{"formula": "4H-silicon carbide", "case": "diffusion of interstitial beryllium, path: the lowest for long-range travel within one plane, charge +2", "xc": "HSE06 hybrid DFT", "remark": "not checked against measurements", "lowest principal value of the elastic dipole difference, saddle point minus orientation-averaged ground state (positive = expansive) [eV]": -0.4, "intermediate principal value of the saddle-point elastic dipole tensor relative to the orientation-averaged ground state (positive = expansive) [eV]": 2.5, "largest principal value of the saddle-point elastic dipole tensor relative to the orientationally averaged ground-state dipole tensor (positive for lattice expansion) [eV]": 8.9}
{"formula": "monoclinic hafnia", "case": "vacancy-mediated titanium diffusion on the hafnium sublattice, path: the lowest for long-range travel along one line, charge -4", "xc": "r2SCAN meta-GGA", "remark": "a rival form or path lies close; not checked against measurements", "lowest principal value of the elastic dipole difference, saddle point minus orientation-averaged ground state (positive = expansive) [eV]": -4.9, "intermediate principal value of the saddle-point elastic dipole tensor relative to the orientation-averaged ground state (positive = expansive) [eV]": 6.1, "largest principal value of the saddle-point elastic dipole tensor relative to the orientationally averaged ground-state dipole tensor (positive for lattice expansion) [eV]": 10.8}